DFT results

At the r²SCAN+rVV10 level, one N2 molecule on suspended graphene with a pore of one removed hexagon (six atoms) (chemisorbed) (remark: one such state, which may not be the lowest) shows a COM distance from the sheet midplane of 0.03 Å, a lateral offset d_∥ of the centre of mass relative to the defect centre of 1.33 Å, an acute angle of the molecular axis to the layer normal of 90 deg, a QTAIM charge of the molecule of -1.16 e, a shortest N(molecule)–C(sheet) distance of 1.36 Å and a nitrogen-nitrogen bond length in the molecule of 1.295 Å.